Compound & Symmetry & System & Functional & Remark & Result \\
\hline
3C-SiC & - & carbon vacancy defect, in its lowest form at each charge & DFT (r2SCAN) & not checked against measurements & transition level above valence band (+2/+1) 1.29 eV; pressure coefficient of the transition level's height above the valence band (+2/+1) -6 meV/GPa; pressure coefficient of the transition level's depth below the conduction band (+2/+1) 3 meV/GPa \\
ZrO₂ & Pca2₁ & interstitial aluminum atom & G0W0@r2SCAN + r2SCAN relaxation energies & a lower state may be missing; a charge may not be stable; the host's gap may be too narrow; the carriers probably lie mostly on the host's atoms; not converged with the cell's size; not checked against measurements & transition level above valence band (+1/0) 4.94 eV; transition level above valence band (0/-1) 4.75 eV \\
Br adatom on a freestanding 2H-WSe₂ monolayer & - & - & r2SCAN+rVV10 + SOC & such values missed their lab check & transition level above valence band (+1/0) -0.57 eV; transition level below conduction band (+1/0) 1.98 eV; transition level relative to the vacuum level (+1/0) -5.66 eV; transition level above valence band (0/-1) 0.49 eV; transition level below conduction band (0/-1) 0.93 eV; transition level relative to the vacuum level (0/-1) -4.60 eV \\
diamond-cubic Ge & - & complex of substitutional nitrogen and an interstitial hydrogen atom, in its lowest form at each charge & DFT (r2SCAN) & one charge would lose its carrier to a band & transition level above valence band (0/-1) 0.44 eV; pressure coefficient of the transition level's height above the valence band (0/-1) 33 meV/GPa; pressure coefficient of the transition level's depth below the conduction band (0/-1) 14 meV/GPa \\